Computed values

monoclinic ZrO2 (P21/c), C on O's site next to Mg on Zr's site, charge -1, spin 1/2, on the O site with 3 Zr at a mean 2.09 Å, about C1 symmetry, nucleus: Zr with 6 O at 2.10 to 2.29 Å and 1 C at 2.38 Å, 2.38 Å from the atom with the most spin by r2SCAN on HSE06 geometries (remark: this charge is never the stable one; the isotropic part lacks core polarization; in a test radical the isotropic part was over 25% off the all-electron value) → ⁹¹Zr anisotropic hyperfine coupling constant b (A∥ = a + 2b) -9.41 MHz